Calculated properties

With r²SCAN+D3(BJ), we obtain for the (100) surface plane of hafnia in Pbcn, no. 60 (9.8 Å film) an electron affinity χ of 3.09 eV. As measured, HfO2 (phase not stated) has an electron affinity of 2.5 eV. With HSE06 hybrid DFT, we obtain for the (11$\bar{2}$0) surface plane of InKO$_2$ in P6$_3$/mmc, no. 194 (8.3 Å film) a computed E$_g$^dir of 3.211 eV. Calculations on Zr4RuRh in P4/mmm with r2SCAN meta-GGA yield a ΔH$_f$ of -0.53 eV atom⁻¹. With r2SCAN meta-GGA, we obtain for Sn substituting for In in InGaPSb in P3m1 (11.1% Sn) an a-axis length of 4.249 Å, a lattice constant c of 7.059 Å, a ⟨d⟩ from the doped site to its 4 NNs of 2.701 Å and a relative change in volume per atom of 0.627 %.